LaCo2Zn [R3m] | r2SCAN meta-GGA | worst-axis resistivity scaling figure of merit ρ_0 × λ: 27.2 ×10⁻¹⁶ Ω m² | transport spin polarization P_t: 55 %
SrMgCr2O8 [P-3m1] | HSE06 hybrid DFT | calculated bandgap energy: 3.93 eV
C12H12Br4CuN2 [P-1] | r²SCAN+rVV10 | stiffness matrix element C45: -2.3 GPa | stiffness matrix element C46: 1.1 GPa | stiffness matrix element C56: 2.4 GPa
Sc5CoCu4 [P4/mmm] | r2SCAN meta-GGA | Fermi-level DOS projected onto Sc 3d orbitals (per eV per Sc atom): 0.71 | Fermi-level DOS projected onto Co 3d orbitals (per eV per Co atom): 0.28 | Fermi-level DOS projected onto Cu 3d orbitals (per eV per Cu atom): 0.11
Sr6Bi2NSe [P21/c] | r²SCAN+rVV10 | worst-axis resistivity scaling figure of merit ρ_0 × λ: 67.3 ×10⁻¹⁶ Ω m²
Ta2PtAl [Immm] | r2SCAN meta-GGA | spectral reflectance R(λ) at 450 nm: 55 % | spectral reflectance R(λ) at 550 nm: 52 % | spectral reflectance R(λ) at 633 nm: 57 % | spectral reflectance R(λ) at 650 nm: 59 %
C11H12ClNO4S [P-1] | HSE06 hybrid DFT | calculated direct band gap: 3.75 eV | calculated energy gap including spin-orbit interaction: 3.72 eV
WOs3 [P63/mmc] | r2SCAN meta-GGA | ⟨q_Bader⟩(W): 1.05 e | ⟨q_Bader⟩(Os): -0.35 e